Relaxed structures from a DFT study of Sn on Zn's site near the interface of amorphous Al2O3 on amorphous InGaZn4O7

They can include metastable forms and reference structures, such as a clean host or a free molecule. Learned potentials proposed many of the starting structures, and made any amorphous part.

A periodic cell (Al52Ga11In11O155SnZn43, charge +2), relaxed in r2SCAN:
273
Lattice="11 0 0 0 11 0 0 0 25.5228" pbc="T T T"
O 2.292 0.425 0.084
Al 3.735 1.46 0.08
Zn 3.652 4.52 0.078
O 8.436 7.607 0.14
O 5.626 4.029 0.152
Al 10.642 4.485 0.339
Zn 2.125 7.063 0.449
Zn 5.092 8.599 0.402
Ga 6.726 0.483 0.527
In 7.357 5.689 0.556
O 7.046 9.71 0.585
O 3.217 8.87 0.817
Zn 10.189 7.306 0.948
Zn 8.623 2.342 1.411
O 2.976 5.675 1.428
O 5.998 7.149 1.464
O 10.492 1.437 1.562
O 4.064 1.925 1.74
O 6.955 1.377 2.122
O 7.786 4.03 2.074
O 10.886 4.372 2.102
O 0.852 7.553 2.119
In 7.728 8.402 2.127
In 5.746 3.203 2.353
Zn 4.428 6.523 2.449
O 8.967 6.662 2.532
Zn 1.37 5.649 2.627
Zn 2.362 8.893 2.709
Zn 10.794 10.869 2.789
O 9.537 9.402 2.858
O 1.719 10.695 2.909
Ga 3.095 0.945 3.034
Zn 0.392 2.732 3.154
O 4.858 4.87 3.346
O 6.941 9.564 3.625
In 9.004 4.832 3.653
Zn 10.463 7.76 3.698
O 3.785 7.91 3.662
O 2.201 2.419 3.774
O 4.434 10.986 3.824
Zn 6.333 0.621 3.864
O 5.56 2.505 4.397
O 1.968 5.432 4.466
Zn 5.277 8.945 4.476
Ga 8.653 10.021 4.532
O 10.305 0.175 4.728
O 10.228 3.301 4.651
In 3.43 3.817 4.723
Zn 5.729 5.757 4.87
O 0.945 8.367 4.889
O 10.012 6.19 5.08
Zn 2.606 7.275 5.129
O 7.577 5.04 5.236
O 7.699 0.404 5.352
Zn 0.929 10.292 5.405
O 9.039 8.529 5.538
O 6.365 7.391 5.589
Zn 4.308 0.51 5.713
In 0.405 4.756 5.786
Zn 9.46 1.571 5.898
Ga 8.139 6.853 5.917
O 4.674 4.646 6.117
O 2.46 0.222 6.183
In 6.486 3.238 6.197
O 5.084 9.759 6.22
O 1.899 3.552 6.654
In 10.743 7.879 6.688
O 3.291 7.726 6.859
Zn 6.667 10.803 6.927
O 5.424 1.456 7.032
Zn 1.587 1.627 7.081
O 8.236 2.464 7.128
Zn 5.409 8.172 7.293
O 0.744 9.53 7.405
Zn 2.867 9.592 7.418
O 0.635 6.11 7.461
O 10.742 1.486 7.558
O 8.847 7.007 7.697
Zn 4.711 5.101 8.007
O 6.281 4.025 8.216
Zn 2.399 6.776 8.249
O 6.788 9.58 8.415
Zn 9.745 2.865 8.537
Ga 2.012 3.834 8.533
Zn 4.28 1.184 8.586
O 5.627 6.741 8.55
Zn 0.067 10.859 8.645
Zn 7.034 2.339 8.794
O 2.604 2.117 8.893
Zn 7.296 5.605 8.927
O 3.881 10.3 8.926
Zn 10.284 5.712 8.976
O 3.147 5.119 9.147
In 8.383 8.521 9.238
O 8.82 4.481 9.316
O 0.424 3.977 9.415
O 9.552 10.169 9.695
O 2.34 7.763 9.838
O 5.729 1.386 9.936
O 8.599 2.05 10.062
Zn 5.715 10.22 10.071
O 10.421 7.175 10.235
O 1.19 10.984 10.246
O 7.538 7.05 10.434
Zn 5.526 7.277 10.409
In 2.863 9.617 10.699
Ga 8.582 0.386 10.829
In 2.16 1.707 10.989
Ga 1.068 7.287 11.047
Ga 8.443 3.68 11.102
Zn 3.467 5.112 11.245
O 6.616 3.921 11.309
O 4.778 8.842 11.251
O 7.228 10.303 11.302
Ga 5.429 2.481 11.379
Zn 0.431 4.395 11.383
Zn 10.817 10.025 11.426
O 3.724 3.192 11.523
O 3.498 0.321 11.814
O 9.624 4.942 11.821
Zn 8.986 6.943 11.758
O 4.94 6.142 11.948
O 1.698 5.789 12.028
O 1.199 8.826 12.045
O 9.78 0.435 12.207
O 0.736 2.665 12.172
O 9.401 8.648 12.645
Zn 6.473 5.303 12.756
O 8.442 2.643 12.86
Zn 4.731 7.842 12.989
Zn 7.745 9.58 13.021
O 5.647 1.623 13.108
Ga 10.179 2.003 13.15
Al 4.132 0.536 13.417
O 8.002 6.227 13.596
Zn 0.009 8.584 13.686
Zn 9.665 5.278 13.78
O 2.999 7.535 13.868
Zn 4.299 3.281 14.021
Al 1.987 6.082 14.01
Ga 7.104 2.431 14.098
Zn 1.579 2.673 14.145
O 6.339 8.313 14.106
O 2.704 4.436 14.211
O 0.201 6.662 14.211
O 3.21 1.669 14.298
O 6.173 4.079 14.317
O 4.221 9.979 14.327
O 0.205 1.247 14.428
O 10.48 3.706 14.383
O 7.197 10.636 14.593
O 1.224 9.614 14.843
Al 2.849 8.918 14.937
Al 7.576 7.302 14.958
Al 5.78 9.75 15.238
Al 0.353 10.989 15.557
O 7.772 1.895 15.754
O 9.054 7.809 15.831
Al 8.11 0.189 15.963
Al 5.874 4.775 16.041
O 4.337 5.712 15.989
O 1.803 6.025 15.975
Al 0.151 6.712 16.041
O 9.692 10.423 15.959
O 4.57 3.266 16.137
Al 10.715 3.758 16.1
Al 2.943 4.451 16.116
O 1.46 3.263 16.243
O 6.84 6.362 16.238
O 5.295 0.165 16.544
O 10.074 5.405 16.578
O 3.172 8.411 16.591
O 6.358 8.905 16.699
O 7.358 4.142 16.992
Al 9.715 8.962 16.962
O 0.889 0.511 17.074
Al 4.806 1.797 17.073
O 0.312 8.187 17.076
O 9.818 2.842 17.246
Al 3.486 6.515 17.375
Al 1.577 1.998 17.5
Al 7.918 2.517 17.525
Al 8.495 5.387 17.507
O 7.699 0.049 17.721
Al 6.396 7.465 17.793
Al 1.903 8.648 17.827
O 3.253 1.567 17.923
O 3.038 4.744 17.904
Al 6.041 10.253 17.956
O 6.119 2.332 18.212
O 4.997 6.561 18.424
O 7.751 6.607 18.576
O 2.412 7.197 18.633
O 9.431 9.437 18.661
O 2.224 10.033 18.845
O 1.051 2.942 18.907
O 8.752 1.905 19.126
Al 10.157 3.077 19.087
O 9.151 4.586 19.091
O 5.94 8.839 19.078
Al 8.886 0.137 19.224
Al 3.293 0.378 19.224
O 5.043 0.135 19.319
Al 2.437 4.166 19.412
Al 5.69 3.121 19.711
Al 9.975 8.511 20.046
O 3.881 3.155 20.09
O 6.411 4.709 20.076
O 1.13 5.273 20.112
Al 8.156 5.632 20.134
Al 5.152 5.958 20.072
O 0.696 8.391 20.098
O 10.669 0.224 20.266
Al 2.003 6.966 20.336
Al 1.191 10.113 20.389
O 9.288 7.018 20.475
Al 4.976 8.689 20.561
O 7.727 10.808 20.581
O 3.537 5.646 20.685
Al 6.063 0.361 20.819
O 2.4 0.493 20.776
O 10.526 3 20.968
O 3.244 8.404 20.998
O 5.825 2.075 21.146
O 5.781 7.199 21.191
Al 0.558 4.33 21.448
Al 10.697 1.388 21.635
O 9.549 9.212 21.654
O 5.259 10.026 21.677
Al 4.161 2.662 21.825
O 8.36 5.55 22.029
O 2.153 3.675 22.096
O 1.775 6.693 22.18
Al 8.987 7.296 22.192
O 1.048 9.949 22.285
Al 8.358 10.438 22.251
Al 2.39 0.258 22.542
Al 3.278 5.432 22.517
O 9.243 1.094 22.569
O 3.907 1.194 22.811
O 4.65 4.12 22.795
Al 2.856 8.146 22.762
O 7.586 8.02 22.939
O 6.841 0.31 23.037
O 10.779 4.805 22.989
Al 5.91 7.297 23.045
O 0.993 1.456 23.13
O 4.132 6.936 23.207
Al 8.944 4.565 23.32
O 10.376 7.498 23.312
Al 10.62 9.298 23.291
O 7.524 3.37 23.357
Al 5.102 10.592 23.415
Al 7.879 1.659 23.542
O 3.274 9.884 23.542
Al 0.753 6.385 23.688
Al 1.744 3.392 23.829
Al 6.021 4.244 23.895
O 8.982 9.913 23.924
O 2.267 5.155 24.1
O 6.491 5.913 24.085
O 5.747 8.892 24.129
O 1.78 7.992 24.298
Al 7.701 8.857 24.559
O 3.075 2.845 24.838
O 0.384 10.05 24.881
O 5.121 0.486 25.096
O 0.397 3.08 25.051
O 9.036 4.646 25.121
Al 2.216 9.647 25.051
Sn 0.386 1.046 25.237
O 8.112 1.466 25.263
O 0.299 6.054 25.449

A periodic cell (Al52Ga11In11O155SnZn43, charge +2), relaxed in r2SCAN:
273
Lattice="11 0 0 0 11 0 0 0 25.5228" pbc="T T T"
O 2.162 0.469 0.002
Al 3.644 1.428 0.087
Zn 3.684 4.544 0.052
O 8.437 7.637 0.081
O 5.669 4.099 0.162
Al 10.671 4.47 0.31
Zn 2.119 7.075 0.428
Zn 5.035 8.597 0.391
Ga 6.592 0.472 0.609
In 7.398 5.682 0.594
O 7.008 9.714 0.624
O 3.162 8.923 0.792
Zn 10.164 7.298 0.928
O 10.421 1.405 1.438
Zn 8.59 2.282 1.448
O 2.98 5.692 1.408
O 5.969 7.164 1.43
O 4.019 1.9 1.735
O 7.768 3.946 2.11
O 10.902 4.36 2.079
O 0.824 7.539 2.121
In 7.697 8.377 2.129
O 6.873 1.352 2.194
In 5.716 3.193 2.36
Zn 4.43 6.52 2.439
O 8.803 6.536 2.361
Zn 1.379 5.632 2.602
Zn 2.36 8.899 2.686
Zn 10.746 10.875 2.673
O 9.544 9.333 2.842
O 1.676 10.683 2.975
Ga 3.064 0.939 3.053
Zn 0.382 2.738 3.133
O 4.859 4.875 3.347
In 8.977 4.815 3.633
O 3.784 7.918 3.644
O 6.95 9.556 3.634
Zn 10.528 7.783 3.698
O 2.178 2.42 3.78
O 4.407 10.973 3.831
Zn 6.299 0.613 3.918
O 5.47 2.512 4.434
O 1.981 5.443 4.448
Zn 5.269 8.951 4.477
Ga 8.655 10.026 4.516
O 10.28 0.195 4.65
O 10.225 3.314 4.645
In 3.43 3.811 4.731
Zn 5.729 5.767 4.87
O 0.971 8.39 4.907
O 10.011 6.227 4.961
Zn 2.623 7.28 5.123
O 7.582 5.055 5.249
Zn 0.96 10.344 5.282
O 7.695 0.404 5.358
O 6.362 7.404 5.585
O 9.038 8.556 5.557
Zn 4.306 0.526 5.727
In 0.399 4.791 5.745
Zn 9.449 1.583 5.872
Ga 8.138 6.876 5.908
O 4.664 4.675 6.123
O 2.451 0.251 6.161
In 6.463 3.255 6.208
O 5.089 9.774 6.218
O 1.882 3.572 6.641
In 10.751 7.937 6.69
O 3.291 7.743 6.857
Zn 6.671 10.803 6.936
O 5.431 1.458 7.055
Zn 1.563 1.645 7.056
O 8.222 2.479 7.114
Zn 5.391 8.185 7.295
O 0.617 6.138 7.419
O 0.748 9.577 7.399
Zn 2.829 9.612 7.41
O 10.722 1.5 7.54
O 8.861 7.012 7.682
Zn 4.7 5.117 8.012
O 6.261 4.024 8.232
Zn 2.387 6.786 8.236
O 6.785 9.582 8.425
Zn 9.725 2.881 8.517
Ga 2.001 3.843 8.519
Zn 4.265 1.187 8.592
O 5.627 6.751 8.55
Zn 0.059 10.886 8.644
Zn 7.02 2.33 8.785
O 2.589 2.125 8.884
Zn 7.281 5.601 8.937
Zn 10.273 5.727 8.95
O 3.869 10.301 8.915
O 3.131 5.131 9.143
In 8.384 8.52 9.233
O 8.812 4.49 9.314
O 0.412 4.001 9.398
O 9.55 10.172 9.693
O 2.325 7.771 9.826
O 5.72 1.383 9.942
O 8.591 2.053 10.054
Zn 5.714 10.226 10.078
O 10.417 7.176 10.23
O 1.183 10.994 10.247
O 7.538 7.054 10.435
Zn 5.528 7.285 10.41
In 2.857 9.623 10.691
Ga 8.581 0.39 10.827
In 2.16 1.715 10.988
Ga 1.064 7.289 11.043
Ga 8.443 3.682 11.098
Zn 3.467 5.119 11.241
O 4.772 8.847 11.248
O 6.618 3.924 11.313
O 7.228 10.309 11.311
Ga 5.431 2.485 11.381
Zn 0.429 4.403 11.367
Zn 10.815 10.026 11.425
O 3.726 3.198 11.523
O 3.493 0.324 11.814
O 9.624 4.943 11.823
Zn 8.988 6.943 11.759
O 4.943 6.145 11.948
O 1.698 5.793 12.028
O 1.198 8.828 12.045
O 9.78 0.438 12.204
O 0.736 2.677 12.169
O 9.408 8.646 12.651
Zn 6.478 5.306 12.76
O 8.448 2.645 12.859
Zn 4.736 7.847 12.987
Zn 7.755 9.585 13.025
O 5.65 1.624 13.11
Ga 10.185 2.005 13.147
Al 4.134 0.539 13.414
O 8.01 6.227 13.601
Zn 0.017 8.584 13.693
Zn 9.672 5.272 13.783
O 3.005 7.538 13.871
Zn 4.303 3.285 14.022
Al 1.995 6.084 14.013
Ga 7.113 2.427 14.1
Zn 1.584 2.679 14.148
O 6.343 8.31 14.108
O 2.705 4.437 14.22
O 0.211 6.659 14.224
O 3.216 1.671 14.301
O 6.182 4.076 14.319
O 4.229 9.983 14.327
O 0.219 1.245 14.417
O 10.481 3.701 14.396
O 7.206 10.632 14.602
Al 2.857 8.924 14.937
O 1.231 9.618 14.853
Al 7.584 7.304 14.963
Al 5.788 9.746 15.242
Al 0.364 0 15.562
O 7.787 1.889 15.756
O 9.055 7.815 15.844
Al 8.122 0.182 15.974
Al 5.885 4.771 16.043
O 4.347 5.707 15.994
O 1.822 6.032 15.992
O 9.707 10.424 15.96
O 4.575 3.264 16.137
Al 10.719 3.748 16.114
Al 2.951 4.448 16.129
Al 0.165 6.705 16.053
O 6.855 6.355 16.243
O 1.467 3.269 16.259
O 5.307 0.153 16.553
O 10.085 5.399 16.588
O 3.183 8.421 16.59
O 6.369 8.899 16.7
O 7.367 4.134 16.998
Al 9.727 8.969 16.967
O 0.884 0.537 17.08
Al 4.812 1.788 17.059
O 0.318 8.181 17.086
O 9.829 2.826 17.265
Al 3.49 6.516 17.372
Al 1.588 2.011 17.524
Al 7.937 2.507 17.528
Al 8.505 5.379 17.512
O 7.725 0.033 17.737
Al 6.414 7.459 17.79
Al 1.911 8.653 17.823
O 3.268 1.561 17.922
O 3.052 4.741 17.921
Al 6.068 10.247 17.963
O 6.132 2.308 18.188
O 5.006 6.569 18.418
O 7.773 6.609 18.582
O 2.428 7.21 18.634
O 9.477 9.443 18.681
O 2.195 10.046 18.834
O 1.064 2.942 18.942
O 8.745 1.897 19.148
Al 10.164 3.058 19.116
O 9.148 4.562 19.093
O 5.979 8.831 19.082
Al 3.304 0.36 19.212
O 5.053 0.111 19.346
Al 8.922 0.135 19.281
Al 2.461 4.188 19.451
Al 5.72 3.12 19.671
O 6.423 4.71 20.047
Al 10.001 8.447 20.024
O 3.926 3.155 20.097
O 1.118 5.302 20.094
Al 8.155 5.603 20.133
Al 5.15 5.944 20.055
O 0.718 8.406 20.114
Al 2.008 6.979 20.333
O 10.636 0.292 20.366
Al 1.163 10.153 20.395
O 9.342 6.945 20.477
Al 4.99 8.675 20.545
O 7.743 10.765 20.612
O 3.532 5.642 20.662
Al 6.087 0.372 20.835
O 2.424 0.487 20.753
O 10.511 3.016 21.005
O 3.267 8.414 21.002
O 5.916 2.095 21.106
O 5.779 7.175 21.177
Al 0.544 4.377 21.445
O 9.548 9.161 21.606
O 5.369 9.967 21.694
Al 10.778 1.446 21.763
Al 4.293 2.659 21.812
O 8.329 5.535 22.048
O 2.158 3.77 22.072
O 1.782 6.705 22.175
Al 9.011 7.235 22.188
Al 8.033 9.944 22.208
O 1.021 10.018 22.279
Al 2.453 0.27 22.509
Al 3.27 5.415 22.504
O 4.026 1.151 22.726
O 4.7 4.132 22.777
Al 2.87 8.14 22.765
O 7.568 8.15 22.782
O 6.892 0.307 22.992
O 10.755 4.871 22.965
Al 5.904 7.288 23.027
O 1.208 1.536 23.068
O 9.703 1.421 23.221
O 4.14 6.928 23.202
Al 10.569 9.333 23.234
Al 8.954 4.501 23.312
O 10.361 7.522 23.317
O 7.54 3.307 23.361
Al 5.1 10.612 23.41
O 3.279 9.887 23.516
Al 7.97 1.586 23.629
Al 0.745 6.399 23.68
Al 1.825 3.365 23.806
O 8.901 9.935 23.847
Al 6.073 4.256 23.894
O 2.29 5.157 24.104
O 6.556 5.943 24.052
O 5.779 8.874 24.135
O 1.777 8.008 24.282
Al 7.669 8.896 24.615
O 3.2 2.854 24.773
O 0.298 10.056 24.809
Sn 0.175 1.082 24.984
O 0.473 3.108 25.015
Al 2.138 9.695 25.014
O 5.037 0.432 25.108
O 9.049 4.613 25.117
O 7.941 1.442 25.35
O 0.299 6.064 25.44

A periodic cell (Al52Ga11In11O155SnZn43, charge +1, net moment 1 μB), relaxed in r2SCAN:
273
Lattice="11 0 0 0 11 0 0 0 25.5228" pbc="T T T"
O 2.115 0.466 0.112
Al 3.594 1.429 0.131
Zn 3.641 4.512 0.083
O 8.442 7.696 0.131
O 5.615 4.039 0.206
Ga 6.584 0.545 0.404
Al 10.675 4.512 0.366
Zn 2.145 7.08 0.431
Zn 5.051 8.677 0.399
In 7.408 5.741 0.599
O 7.018 9.784 0.559
O 3.159 8.92 0.804
Zn 10.187 7.337 0.917
Zn 8.685 2.266 1.407
O 2.989 5.699 1.428
O 5.993 7.217 1.445
O 10.575 1.478 1.785
O 4.028 1.915 1.762
O 6.989 1.371 2.023
O 7.825 3.982 2.056
O 10.89 4.431 2.144
O 0.849 7.571 2.129
In 7.734 8.468 2.095
In 5.775 3.203 2.308
Zn 4.462 6.532 2.429
O 8.88 6.633 2.444
Zn 1.391 5.667 2.621
Zn 2.384 8.893 2.689
Zn 10.817 10.866 2.849
O 9.568 9.372 2.918
Ga 3.108 0.949 3.09
O 1.749 10.665 3.097
Zn 0.402 2.728 3.16
O 4.88 4.873 3.332
In 9.026 4.828 3.61
O 6.979 9.585 3.642
Zn 10.518 7.753 3.677
O 3.814 7.919 3.655
O 4.489 0 3.83
Zn 6.397 0.635 3.819
O 2.217 2.424 3.835
O 5.649 2.503 4.361
O 1.988 5.46 4.469
Zn 5.299 8.966 4.464
Ga 8.687 10.019 4.58
O 10.255 3.331 4.686
In 3.446 3.85 4.706
O 10.332 0.149 4.799
Zn 5.769 5.753 4.842
O 0.971 8.366 4.912
O 10.011 6.25 5.023
Zn 2.643 7.29 5.124
O 7.615 5.039 5.226
Zn 1.038 10.309 5.337
O 7.724 0.423 5.358
O 6.391 7.387 5.575
Zn 4.366 0.528 5.71
O 9.014 8.581 5.679
In 0.411 4.793 5.769
Zn 9.496 1.582 5.905
Ga 8.168 6.852 5.909
O 4.708 4.641 6.1
O 2.518 0.249 6.202
In 6.533 3.242 6.171
O 5.107 9.76 6.225
O 1.904 3.584 6.664
In 10.774 7.929 6.685
O 3.321 7.727 6.861
Zn 6.701 10.799 6.92
O 5.464 1.468 7.042
Zn 1.6 1.655 7.046
O 8.268 2.472 7.135
Zn 5.429 8.158 7.27
O 0.634 6.141 7.446
O 0.809 9.539 7.431
Zn 2.905 9.602 7.415
O 10.774 1.503 7.581
O 8.833 6.943 7.715
Zn 4.732 5.099 7.989
O 6.311 4.037 8.196
Zn 2.411 6.785 8.243
O 6.811 9.587 8.419
Zn 9.756 2.874 8.54
Ga 2.024 3.842 8.533
O 5.639 6.744 8.546
Zn 4.291 1.194 8.574
Zn 0.093 10.867 8.639
Zn 7.037 2.341 8.777
O 2.621 2.129 8.902
Zn 7.331 5.623 8.882
O 3.905 10.309 8.937
Zn 10.289 5.719 8.958
O 3.169 5.125 9.141
In 8.403 8.511 9.213
O 8.833 4.479 9.331
O 0.441 4.003 9.42
O 9.566 10.165 9.688
O 2.357 7.755 9.845
O 5.735 1.396 9.934
O 8.601 2.049 10.061
Zn 5.726 10.219 10.062
O 10.43 7.173 10.234
O 1.204 10.987 10.253
O 7.549 7.059 10.43
Zn 5.542 7.277 10.403
In 2.874 9.619 10.695
Ga 8.587 0.381 10.818
In 2.172 1.712 10.989
Ga 1.076 7.285 11.044
Ga 8.443 3.682 11.096
Zn 3.475 5.116 11.231
O 6.619 3.916 11.321
O 4.786 8.84 11.252
O 7.223 10.321 11.312
Ga 5.436 2.476 11.383
Zn 0.43 4.399 11.382
Zn 10.826 10.027 11.415
O 3.734 3.196 11.542
O 3.503 0.321 11.822
O 9.624 4.942 11.829
Zn 8.991 6.942 11.752
O 4.944 6.143 11.945
O 1.703 5.788 12.03
O 1.201 8.825 12.043
O 9.786 0.433 12.197
O 0.739 2.666 12.171
O 9.397 8.646 12.645
Zn 6.473 5.301 12.757
O 8.444 2.64 12.864
Zn 4.727 7.839 12.984
Zn 7.742 9.578 13.018
O 5.647 1.62 13.118
Ga 10.18 1.999 13.142
Al 4.132 0.533 13.425
O 7.997 6.224 13.6
Zn 0.007 8.585 13.679
Zn 9.659 5.273 13.782
O 2.997 7.531 13.871
Zn 4.296 3.28 14.015
Al 1.982 6.078 14.005
Ga 7.105 2.432 14.102
Zn 1.576 2.67 14.146
O 6.333 8.307 14.109
O 2.705 4.436 14.209
O 0.193 6.662 14.203
O 3.208 1.666 14.303
O 6.171 4.078 14.32
O 4.215 9.973 14.333
O 0.203 1.237 14.418
O 10.48 3.703 14.383
O 7.198 10.622 14.601
O 1.22 9.606 14.845
Al 2.845 8.91 14.945
Al 7.568 7.296 14.962
Al 5.776 9.742 15.242
Al 0.347 10.983 15.554
O 7.767 1.889 15.759
O 9.046 7.809 15.828
Al 8.105 0.183 15.971
Al 5.868 4.772 16.046
O 4.332 5.714 15.996
O 1.788 6.016 15.966
Al 0.141 6.709 16.033
O 9.689 10.418 15.967
O 4.567 3.265 16.139
Al 10.711 3.76 16.101
Al 2.936 4.455 16.113
O 1.457 3.264 16.232
O 6.838 6.357 16.245
O 5.292 0.162 16.539
O 10.063 5.405 16.576
O 3.16 8.398 16.599
O 6.334 8.891 16.705
O 7.351 4.137 16.994
Al 9.706 8.954 16.968
O 0.888 0.515 17.063
Al 4.801 1.792 17.075
O 0.303 8.176 17.077
O 9.818 2.838 17.242
Al 3.492 6.508 17.395
Al 1.571 2.001 17.489
Al 7.915 2.515 17.53
Al 8.489 5.38 17.517
O 7.688 0.029 17.722
Al 6.395 7.457 17.809
Al 1.89 8.629 17.838
O 3.243 1.564 17.914
O 3.027 4.744 17.902
Al 6.027 10.24 17.956
O 6.11 2.326 18.215
O 5 6.547 18.436
O 7.753 6.601 18.587
O 2.412 7.188 18.649
O 9.404 9.405 18.665
O 2.194 10.025 18.837
O 1.05 2.946 18.891
O 8.738 1.899 19.113
Al 10.156 3.064 19.091
O 9.143 4.569 19.088
O 5.93 8.833 19.091
Al 8.882 0.128 19.234
Al 3.255 0.373 19.217
O 5.005 0.123 19.296
Al 2.432 4.164 19.413
Al 5.68 3.124 19.713
O 3.876 3.162 20.086
O 6.412 4.707 20.078
O 1.133 5.262 20.127
Al 5.154 5.959 20.094
O 0.682 8.383 20.104
Al 9.953 8.478 20.052
O 10.633 0.227 20.204
Al 8.156 5.6 20.154
Al 2.007 6.959 20.358
Al 1.144 10.121 20.374
O 9.292 6.974 20.496
Al 4.988 8.692 20.594
O 7.674 10.807 20.56
O 3.541 5.648 20.698
Al 6.023 0.379 20.769
O 2.351 0.503 20.755
O 10.545 2.989 20.951
O 3.253 8.408 21.02
O 5.814 2.075 21.138
O 5.784 7.196 21.212
Al 0.571 4.311 21.468
Al 10.698 1.367 21.617
O 9.491 9.195 21.629
O 5.285 10.053 21.687
Al 4.153 2.676 21.836
O 2.186 3.682 22.111
O 8.353 5.501 22.051
O 1.78 6.689 22.187
Al 8.97 7.267 22.211
Al 8.317 10.45 22.222
O 0.949 10.032 22.257
O 9.2 1.062 22.448
Al 2.329 0.295 22.536
Al 3.284 5.408 22.538
O 3.886 1.182 22.765
O 4.69 4.117 22.804
Al 2.871 8.133 22.788
O 10.786 4.788 23.001
O 7.573 7.981 22.966
O 0.956 1.518 23.108
Al 5.909 7.262 23.083
O 6.849 0.327 23.188
O 4.133 6.913 23.224
O 10.373 7.5 23.299
Al 10.574 9.313 23.285
Al 8.95 4.543 23.368
Al 5.042 10.616 23.415
O 7.566 3.302 23.499
O 3.201 9.901 23.516
Al 8.045 1.596 23.688
Al 0.754 6.39 23.693
Al 1.745 3.359 23.857
O 8.94 9.93 23.883
Al 6.04 4.199 23.954
O 2.274 5.147 24.109
O 6.503 5.88 24.121
O 5.711 8.885 24.114
O 1.773 7.999 24.287
Al 7.657 8.902 24.542
O 3.144 2.837 24.795
O 0.306 10.039 24.863
Al 2.12 9.698 25.041
O 4.896 0.347 25.139
O 9.122 1.57 25.123
O 9.074 4.736 25.145
Sn 0.125 1.083 25.244
O 0.501 3.132 25.156
O 0.325 6.089 25.462
